r²SCAN predicts that Ga(Si)-Li(i) in α-quartz SiO2 (q = 0) has an average Bader charge of 2 O atoms 1.3 Å from the defect center of -1.52 e, a Bader charge on a single O atom at 2.7 Å from the defect centre of -1.48 e, an average Bader charge of 2 Si atoms 2.8 Å from the defect center of 3.25 e, a Bader charge on a single O atom at 2.8 Å from the defect centre of -1.48 e, an average Bader charge of 2 O atoms 3.1 Å from the defect center of -1.64 e and an average Bader charge of 2 O atoms 3.6 Å from the defect center of -1.64 e.
r²SCAN gives C(O)-Ti(Hf) in ordered Hf0.5Zr0.5O2 (Pc, #7) (-2 charge state, polar o-phase, Hf and Zr ordered on alternate (001) planes, O site with O–Hf = 2.12–2.24 Å (×2) and O–Zr = 2.15–2.26 Å (×2)) an average Bader charge of 3 O atoms 2.3 Å from the defect center of -1.30 e, a Bader charge on a single O atom at 2.5 Å from the defect centre of -1.31 e, a Bader charge on a single Zr atom at 2.6 Å from the defect centre of 2.50 e, a Bader charge on a single Hf atom at 2.7 Å from the defect centre of 2.56 e, a Bader charge on a single O atom at 2.7 Å from the defect centre of -1.34 e and a Bader charge on a single Zr atom at 2.9 Å from the defect centre of 2.54 e.
r²SCAN predicts that Vac(Hf)-Li(i) in monoclinic HfO2 (P21/c, #14) (charge -1, atom: O with 1 O at 1.49 Å, 1 Li at 2.09 Å and 1 Hf at 2.15 Å, 2.1 Å from the defect) has a ground-state Bader charge of O of -0.71 e and a Bader charge difference Δq of O (defective minus pristine crystal) of 0.58 e.
r²SCAN on r²SCAN+rVV10 geometries gives a surface O atom (bonded to H and Zn, and to Ti of the adsorbate; 0.7 Å above the adsorbate-free surface's top heavy atom) beside the adsorbed product of the step O-H* + Ti(OiPr)4 → O-Ti(OiPr)3* + iPrOH on (0001) face of wurtzite-structure ZnO after hydroxylation, carrying 5.6 OH bridges per nm² (surface coverage 0.92 nm⁻²) (remark: the slab has an unscreened polarization field; the product may have lower forms) a Bader charge on O in the ground state of -1.30 e and a Q_Bader of O (final state, incl. core-hole charge) of -0.81 e.